Computed values

crystal & space group & system & method & remark & result \\
\hline
β-Si3N4(0001) with 6.0 NH2 and 6.0 NH per nm² & - & etch step (*N)2(*NH)SiCl + HF(g) → (*N)2(*NH)SiF + HCl(g) (HF replacing Cl), 1.50 nm² cell & transition-state theory on rev-vdW-DF2//r²SCAN+rVV10 & r2SCAN+rVV10 missed its lab check on barriers & log10 k (k in s⁻¹, reaction from the adsorbed state, 25 °C) -14.3; log10 k (k in s⁻¹, reaction from the adsorbed state, 250 °C) -2.3; log10 k (k in s⁻¹, reaction from the adsorbed state, 600 °C) 4.0 \\
α-cristobalite SiO2(101) with 4.9 single silanols per nm² & - & band of the antisymmetric Ta-O stretch of OH bonded to Ta (mixed with the bend of OH bonded to Ta; one mode per cell) at the reacting site before the step Ta-O-H* + HfCl4 → Ta-O-HfCl3* + HCl (earlier: TaCl5 binds at O-H and loses Cl as HCl, then H2O replaces the grafted group's Cl with OH, releasing HCl (four times)), 1.6 nm² cell & rev-vdW-DF2 & - & bond length averaged over the stretching bonds 1.994 Å \\
unsaturated As bond with As, Ga and In back-bonds, one each, near the interface of Al₂O₃ on As-terminated In₀.₅Ga₀.₅As(001) & - & 1.3 Å into the In0.5Ga0.5As from interface 1, the upper As-terminated (001) face of In0.5Ga0.5As against Al2O3, total charge 0, reaction: among the atoms of As• + HCl, a step that breaks Al-O and Cl-H and forms As-H, Al-Cl, O-Al, O-Al, Al-O and Al-Cl & RPBE & one path at one site in one model; a more direct path may be much lower; may include a change elsewhere in the stack; not checked against measurements & reverse energy barrier 2.08 eV \\
OH-covered monoclinic HfO₂(-111) (2.3 terminal OH nm⁻², 2.3 bridging OH nm⁻²) & - & band of the Hf-O stretch of OH bonded to Hf (one mode per cell) at the reacting site before the step O-H* + TaCl5 → O-TaCl4* + HCl, computational cell 1.3 nm² in area & GGA-PBEsol & not checked against measurements; less sure, as it couples to atoms that were held & IR intensity per cell with the field normal to the surface 23 km/mol \\
3C-SiC & - & substitutional Au impurity at the Si site, 3C polytype, charge +2, spin 1/2, about C3v symmetry, nucleus: Si with 4 C at 1.88 to 1.89 Å, 3.43 Å from the atom with the most spin, mean of 3 alike & PBEsol on HSE06 geometries & the isotropic part lacks core polarization & ²⁹Si isotropic hyperfine coupling constant 2.36 MHz; anisotropic ²⁹Si hyperfine constant b (A∥ = a + 2b) -0.19 MHz \\
the reaction Ir(MeCp)(cod)* → Ir(MeCp)* + cod* on Ir(211) precovered with 1.1 (MeCp) per nm² & - & 1.82 nm² cell, cod: 1,5-cyclooctadiene & RPBE//rev-vdW-DF2 & DFT didn't follow the whole path & transition-state energy relative to the gas-phase reactant 0.93 eV \\
OsAl & Pm-3m & Ca migration by the vacancy mechanism, on Os's site, paired with a vacancy of Os, rich limits set by the pure elements or spontaneous vacancies, ignoring other compounds & r²SCAN & this method missed its lab check; an upper bound; diffusion in real samples may be far faster & Os-rich activation energy for diffusion via equilibrium vacancies 3.92 eV; Al-rich activation energy for diffusion via equilibrium vacancies 3.04 eV \\
(CH₃)₃CNH₂* → CH₃C(CH₂)(CH₃)NH₂* + H* on Ru(0001) precovered with 5.9 CH₃/nm² & - & slab area 1.02 × 10⁻¹⁴ cm² per cell & harmonic transition-state theory on rev-vdW-DF2 & this method missed its lab check on clean surfaces' barriers; any barrier to entering the layer is left out; may be too fast, as any rise to the separated fragments isn't counted & log10 of the unblocked reaction probability per gas-surface encounter at 300 °C (no blocking by the layer) -5.1 \\
sapphire (Al₂O₃) & - & substitutional Mg impurity at the Al site next to a substitutional C impurity at the Al site, charge -1, spin 1/2, about C1 symmetry, nucleus: Al with 6 O at 1.76 to 2.08 Å, 2.9 Å from the atom with the most spin & DD-PBE0 on HSE06 geometries & - & quadrupole coupling constant C_Q(²⁷Al) -7.78 MHz; spin density integrated over the atom's Voronoi cell 0.005 electrons \\
Pt(001)/P4mm-PbTiO₃(001)/Pt(001) junction in short circuit & - & N = 17 cation planes, PbO terminating layer, fcc Pt strained to fit the film, abrupt monodomain model, 100% Ba on the outermost cation sites of the top interface, P pointing away from the top interface, layer index starting at the interface P points away from & r²SCAN+rVV10 & not checked against measurements & average Bader charge of the cations in cation plane 13 1.43 e; average Bader charge of the cations in cation plane 14 2.29 e; average Bader charge of the cations in cation plane 15 1.43 e; average Bader charge of the cations in cation plane 16 2.29 e; average Bader charge of the cations in cation plane 17 1.18 e \\
pristine C54 TiSi₂(001) & - & surface Si atom (bonded to Si and 4 Ti, and to 2 C and Co of the adsorbate; level with the adsorbate-free surface's top heavy atom) beside intact adsorbed dicobalt hexacarbonyl tert-butylacetylene, coverage 0.64 × 10¹⁴ cm⁻² & RPBE ΔSCF on r²SCAN+rVV10 geometries & its lab check passed, but had no case like this; the thin slab distorts; the surface is metastable, as it has a lower form; partly dissociated, with a bond stretched by over 18% & Si 2p3/2 binding energy (referenced to the Fermi level, calibrated to one measured line) 99.74 eV; binding energy offset of the silicon 2p3/2 photoemission peak from the substrate's own peak 0.66 eV \\
reaction Mo(PhEt)2* → Mo(PhEt)* + PhEt* on Mo(110) precovered with 9.1 CO per nm² & - & 1.75 nm² cell, PhEt: ethylbenzene & RPBE//rev-vdW-DF2 & the path may rise further; any barrier to entering the layer is left out; only an estimate, as no saddle converged & transition-state energy relative to the gas-phase reactant 2.89 eV \\